r2SCAN+rVV10 gives the band of the O-H stretch of OH bonded to Ga and In (one mode per cell) at the reacting site before the step O-SiH2(NEt2)* + H2O → O-SiH2(OH)* + HNEt2 (earlier: SiH2(NEt2)2 binds at O-H and loses NEt2 as HNEt2) on amorphous InGaZnO4 with a surface OH density of 6.9 nm⁻² (slab model with a cell area of 1.2 nm²) (remark: such values missed their lab check in r2SCAN+rVV10; one small patch, and a learned potential made the glass) a harmonic wavenumber of 3811 cm-1, an anharmonic wavenumber (Morse estimate) of 3624 cm-1 and a harmonic wavenumber with D in place of H of 2775 cm-1.